DFT results

Task: estimate the r2SCAN ΔSCF on r2SCAN+rVV10 geometries result for a surface Hf atom (bonded to 6 O, and to Cl of the adsorbate; 1.1 Å below the adsorbate-free surface's top heavy atom) beside intact adsorbed TiCl4 on bare monoclinic HfO2(001) (coverage 0.95 per nm²) (remark: its lab check passed, but had no case like this; the surface is metastable, as it has a lower form; its calibration, in a metal, may not carry over; at best metastable, as a reacted form is lower; less sure for a transition metal in a compound).
Answer: Hf 4f7/2 BE (vs. E$_{vac}$ of the adsorbate-free surface, one-point calibration to experiment) 22.55 eV